When Pt$_2$S$_8$SnTi [C2/m] is calculated with HSE, the computed minimum direct band gap is 1.335 eV.